When CsAgPdTe2 (space group P2/m) is calculated with r²SCAN, the density is 6.35 g/cm³, the energy above competing phases is 50 meV/atom and the cohesive energy is 3.05 eV/atom.